First-principles data

| Crystal | Space group | System | Method | Remark | Result |
|---|---|---|---|---|---|
| gas-phase dissociative ionization e⁻ + SnCl3(OMe) → SnCl3⁺ + OCH3 + 2 e⁻ | - | - | ωB97M-V//ωB97X-D3(BJ) | not checked against measurements | reaction threshold energy from thermochemistry at 0 K 11.68 eV |
| diamond cubic silicon | Fd-3m | vacancy-vacancy pair (V_Si–V_Si), charge +1, spin 1/2, about C2h symmetry, nucleus: Si with 4 Si at 2.35 to 2.37 Å, 5.91 Å from the atom with the most spin, mean of 4 alike | DD-PBE0 on HSE06 geometries | the ground state is unsure; not the lowest state that a search found; the isotropic part lacks core polarization | ²⁹Si isotropic hyperfine coupling constant -7.17 MHz; anisotropic ²⁹Si hyperfine constant b (A∥ = a + 2b) -1.32 MHz |
| the gas-phase dissociative ionization e⁻ + BH2(vinyl) → BH2 + C2H3⁺ + 2 e⁻ | - | - | CCSD(T)//ωB97X-D3(BJ) | not checked against measurements | reaction threshold energy from thermochemistry at 0 K 13.60 eV |
| the gas-phase dissociative ionization e⁻ + Rh(acac) → Rh⁺ + acac + 2 e⁻ | - | acac: acetylacetonato | PBE0-D3(BJ)//ωB97X-D3(BJ) | not checked against measurements; a ground state's spin is unsure; an atom's spin-orbit lowering may be too small | reaction threshold energy from thermochemistry at 0 K 10.74 eV |
| a shorted capacitor of tetragonal (P4mm) BaTiO3 (001) between RuO2-ended SrRuO3(001) electrodes | - | 17 cation planes thick, ending in BaO, at -2% biaxial strain, cubic perovskite SrRuO3 strained to fit the film, abrupt single-domain model | RPBE on r2SCAN+rVV10 geometries | the same calculation in HSE06 missed its lab check; sensitive to spin; carriers spilled into the film in r2SCAN+rVV10, so barriers and fields reflect a pinned band edge, not the interface | electron injection barrier at the electrode from which the polarization points away 1.06 eV; EC − EF at the interface that the polarisation points towards -0.15 eV; Schottky barrier for holes ΦBp (P away from the contact) 0.87 eV; hole SBH at the interface on the head side of the polarization vector 2.08 eV |
| quartz (silicon dioxide) | P3221 | interstitial Al | HSE06 | a lower state may be missing; the host's gap may be too narrow; this method missed its lab check | (3+/+) CTL above the VBM 3.31 eV; (3+/+) CTL below the CBM 4.50 eV; (+/-) CTL above the VBM 5.83 eV; (+/-) CTL below the CBM 1.98 eV |
| CaNi2Si2 | I4/mmm | (001) surface orientation, in-plane transport direction orthogonal to [100], no grain boundaries, purely diffuse surface scattering | r2SCAN + a Boltzmann size-effect model | not checked against measurements; its bulk resistivity comes from a calculation that missed its lab check | resistivity at 295 K for a film thickness of 5 nm 19.7 μΩ cm; resistivity at 295 K for a film thickness of 10 nm 17.0 μΩ cm; resistivity at 295 K for a film thickness of 20 nm 15.3 μΩ cm |
| gaseous Mo(CH3CH(CH3)O)Cl3 | - | - | PBE0-D3(BJ)//ωB97X-D3(BJ) | the singlet is spin-contaminated, so the true gap may be twice this | singlet–triplet energy difference (singlet minus triplet) 34.5 kJ mol⁻¹ |